DFT results

Crystal & Symmetry & Theory & Near-Fermi-level density of states (DOS, window half-width ≈ 0.2 eV) [states/eV per atom] & Average electron speed at the Fermi level [10⁵ m/s] & Direction-averaged Drude plasma frequency [eV] & Basal-plane Drude plasma energy ħω_p [eV] & c-axis Drude plasma frequency [eV] & Directionally averaged resistivity–mean free path product [10⁻¹⁶ Ω m²] \\
\hline
YCuAu2 & I4/mmm & DFT-r2SCAN & 0.471 & 7.628 & 6.553 & 6.543 & 6.572 & 9.716 \\